crystal & symmetry & system & method & result \\
\hline
B2 AgCd & - & +2.25% biaxial strain in the (001) plane & PET-OMat-S (machine-learned potential) & wavenumber of the lowest-lying optical phonon at the Brillouin zone centre (negative if imaginary) 113.5 cm⁻¹ \\
trigonal Zr$_2$Sn$_2$S$_5$Se$_3$ & P3m1 & - & PET-OMat-S+D3(BJ) (machine-learned potential) & G$_{VRH}$ 20.71 GPa; E$_{Hill}$ 52.89 GPa; c$_{11}$ 124.5 GPa; c$_{12}$ 36.25 GPa; c$_{13}$ 15.14 GPa; c$_{33}$ 38.46 GPa \\
orthorhombic Fe$_2$PdAl$_2$B$_2$ & Cmmm & -0.8% biaxial strain in the (001) plane & PET-OMat-S (machine-learned potential) & ΔE vs. the undeformed cell 1.328 meV/atom; average in-plane stress (tensile positive) -2.517 GPa \\
tetragonal Pd$_6$IrPt & P4/mmm & - & SevenNet-l3i5 (machine-learned potential) & enthalpy of formation 0.1 eV per atom \\
BiSeBr & P21/m & - & rev-vdW-DF2 & volume per atom 32 A^3/atom \\
orthorhombic Ag$_2$CaSiS$_4$ & Pmn2$_1$ & - & HSE06 & absorption edge at α = 10 μm⁻¹ 4.152 eV; reflectance (589 nm) 16.11 %; index of refraction n for 589 nm light 2.341; optical extinction coefficient at a wavelength of 589 nm 0.000; index of refraction n for 193 nm light 2.233; optical extinction coefficient at a wavelength of 193 nm 1.309 \\
hexagonal KIrS$_2$ & P6$_3$/mmc & - & HSE06 & bulk modulus B 77 GPa \\
C14H14Cl2ZnN2O & P-1 & - & HSE06+D3 & calculated energy band gap 2.8 eV \\